At the r2SCAN level, InP (F-43m) (in tension along [221], other stresses relaxed) shows a length of the most stretched In–P bond at 0% tensile strain of 2.558 angstrom, a length of the most stretched In–P bond at 1% tensile strain of 2.568 angstrom, a length of the most stretched In–P bond at 2.5% tensile strain of 2.585 angstrom, a length of the most stretched In–P bond at 5% tensile strain of 2.615 angstrom, a length of the most stretched In–P bond at 7.5% tensile strain of 2.650 angstrom and a length of the most stretched In–P bond at 10% tensile strain of 2.689 angstrom.